Computed values

compound & symmetry & case & functional & remark & Einstein frequency along the stiffest axis (all other atoms fixed) [1/cm] & single-atom vibrational frequency along the axis of intermediate stiffness with all other atoms frozen [1/cm] & single-atom vibrational frequency in the softest direction with all other atoms frozen [1/cm] \\
\hline
alpha-quartz silicon(IV) oxide & - & vacancy–fluorine complex (Vac_Si–F_O), charge +1, C1 symmetry, atom: the defect's F, with 1 Si as neighbours & DFT-r2SCAN & further local modes may be missing & 732 & 243 & 219 \\
monoclinic HfO2 & P21/c & Zr on Hf's site next to interstitial O, charge 0, at a 3-fold site of O, C1 symmetry, atom: the defect's O, with 1 O, 1 Zr and 2 Hf as neighbours & DFT-r2SCAN & - & 679 & 414 & 286 \\
diamond cubic Si & Fd-3m & Bi on Si's site next to N on Si's site, charge 0, C3v symmetry, atom: the defect's N, with 3 Si as neighbours & DFT-r2SCAN & - & 603 & 594 & 333 \\
4H-SiC & P63mc & Cl on C's site next to interstitial N, 4H polytype, charge 0, Cs symmetry, atom: the defect's N, with 3 Si as neighbours & DFT-r2SCAN & - & 1041 & 695 & 483 \\